| Compound | Symmetry | System | Theory | Remark | Result |
|---|---|---|---|---|---|
| 4H-carborundum | - | B-P pair (B_C–P_C), in its lowest form at each charge | r²SCAN | not checked against measurements | trace of the relaxation volume tensor for q = +1, E_F at the VBM 16.2 Å3; relaxation volume in charge state +1 with the Fermi level at the conduction band minimum 16.5 Å3; strain derivative of the defect formation energy, dE_f/dε, for biaxial tension in the (001) plane, q = +1, E_F at the VBM -404 meV/%; dE_f/dε for uniaxial stress ∥ [100] (ε > 0 in tension, q = +1, E_F = E_VBM, min. over orientations) -204 meV/%; max. dE_f/dε over orientations (uniaxial stress ∥ [100], tensile ε > 0, q = +1, E_F = E_VBM) -91 meV/% |
| Al3V | I4/mmm | off-center Cl on Al's site, the 4d Al site, D022 structure | r²SCAN | it's magnetic in only some functionals | defect relaxation volume (256-site supercell) 9.0 Å3; shortest defect–V distance 2.39 Å; distance of the Cl defect atom from the centre of its site 0.73 Å |
| cubic molybdenum (Mo) | No. 229 | H interstitial migration, at the highest saddle for diffusion in three dimensions, H next to 5 Mo | r²SCAN | rough, from a coarse k-mesh | V_rel 2.9 Å3 |
| monoclinic ZrO2 | P21/c | Ge on Zr's site next to interstitial F, in its lowest form at each charge | DD-r2SCAN | not checked against measurements | trace of the relaxation volume tensor for q = -3, E_F at the VBM 18.5 Å3; relaxation volume in charge state -3 with the Fermi level at the conduction band minimum 17.6 Å3; strain derivative of the defect formation energy, dE_f/dε, for biaxial tension in the (001) plane, q = -3, E_F at the VBM -170 meV/%; formation energy change per unit tensile strain under [100] uniaxial stress, q = -3, E_F at the valence band maximum -183 meV/% |
| orthorhombic hafnium dioxide (HfO2) | No. 29 | C-Mg pair (C_O–Mg_Hf), in its lowest form at each charge | r²SCAN | not checked against measurements | trace of the relaxation volume tensor for q = +1, E_F at the VBM 1.6 Å3; relaxation volume in charge state +1 with the Fermi level at the conduction band minimum 3.4 Å3 |
| aluminium nitride (AlN) | - | Si-on-N substitution (Si_N), in its lowest form at each charge | DD-r2SCAN | not checked against measurements | defect relaxation volume for q = 0 17.9 Å3; slope of the defect formation energy versus biaxial strain in the (001) plane (tensile positive) for charge state 0 -335 meV/%; strain derivative of the defect formation energy for uniaxial stress along [100] (tensile strain positive), charge state 0, minimum over defect orientations -162 meV/%; dE_f/dε for uniaxial stress ∥ [100] (ε > 0 in tension, q = 0, max. over orientations) -98 meV/% |
| elemental silicon (Si) | - | As-As pair (As_Si–As_Si), in its lowest form at each charge | DD-r2SCAN | - | defect relaxation volume for q = 0 5.6 Å3; slope of the defect formation energy versus biaxial strain in the (001) plane (tensile positive) for charge state 0 -44 meV/%; strain derivative of the defect formation energy for uniaxial stress along [110] (tensile strain positive), charge state 0, minimum over defect orientations -54 meV/%; dE_f/dε for uniaxial stress ∥ [110] (ε > 0 in tension, q = 0, max. over orientations) 12 meV/% |
| zinc-blende SiGe | F-43m | interstitial F next to interstitial H, an ordered alloy, in its lowest form at each charge | HSE | not checked against measurements | defect relaxation volume for q = 0 17.4 Å3; slope of the defect formation energy versus biaxial strain in the (001) plane (tensile positive) for charge state 0 -119 meV/%; strain derivative of the defect formation energy for uniaxial stress along [110] (tensile strain positive), charge state 0, minimum over defect orientations -68 meV/%; dE_f/dε for uniaxial stress ∥ [110] (ε > 0 in tension, q = 0, max. over orientations) -47 meV/% |
| metallic rhodium (Rh) | - | Ge–vacancy pair (Ge_Rh–V_Rh), in the lowest form on its migration path | GGA-PBEsol | this method missed its lab check | V_rel -4.3 Å3 |
| Nb | Im-3m | Co on Nb's site | GGA-PBEsol | this method missed its lab check | V_rel -8.1 Å3 |
| rutile stannic oxide | - | Al-F pair (Al_Sn–F_O), in its lowest form at each charge | r²SCAN | not checked against measurements | defect relaxation volume for q = 0 -7.1 Å3; slope of the defect formation energy versus biaxial strain in the (001) plane (tensile positive) for charge state 0 75 meV/%; dE_f/dε (uniaxial stress ∥ [100], tensile ε > 0, q = 0) 15 meV/% |
| monoclinic gallia | - | C-Li pair (C_O–Li_Ga), in its lowest form at each charge | HSE | not checked against measurements | trace of the relaxation volume tensor for q = +2, E_F at the VBM 10.3 Å3; relaxation volume in charge state +2 with the Fermi level at the conduction band minimum 25.2 Å3; strain derivative of the defect formation energy, dE_f/dε, for biaxial tension in the (001) plane, q = +2, E_F at the VBM -36 meV/%; formation energy change per unit tensile strain under [100] uniaxial stress, q = +2, E_F at the valence band maximum 62 meV/% |